Calculated properties

| Compound | Space group | Case | Functional | Remark | net spin magnetic moment per cell [μ_B] | Highest spin magnetic moment among all atomic sites [μ_B] |
|---|---|---|---|---|---|---|
| CaRuO4 | #141 | H_i× defect, simulation box of 48 atoms | DFT (LDA) | - | 1 | 0.921 |
| KICl2 | R-3m | Te substituting for I, 1 in 7 | DFT (PBEsol) | - | 1 | 0.436 |
| NaCuZrS3 | #63 | Co_Cu defect, site fraction 1/6 | DFT (PBEsol) | - | 2 | 1.503 |
| NaNpCO5 | #31 | V_O× defect (site 3 of 4), simulation box of 32 atoms | r2SCANh | - | 10 | 3.690 |
| BaMgS2O8 | #148 | substitutional vanadium on the S site, V doping level: 25% | DFT (r2SCAN) | - | 1 | 0.309 |
| ZnS | Cm | Co substituting for Zn (site 2 of 5), 1 in 15 | DFT (LDA) | - | 3 | 2.340 |
| lithium niobite (LiNbO2) | - | Sc_Nb defect, site fraction 1/8 | DFT (r2SCAN) | doubtful: the moment doesn't fit the electron count, so bands are partly filled on this k-mesh | 1.01 | 0.174 |
| H2Cu3O2F4 | #14 | Cl_O defect, site fraction 1/8 | DFT (PBEsol) | not the ground state | 11 | 0.683 |